First-principles data

PtNi3Al4 in I4/mmm by GGA-PBEsol => bulk modulus 180 GPa
CaNi3Sb2 in C2/m by GGA-PBEsol => bulk modulus 80 GPa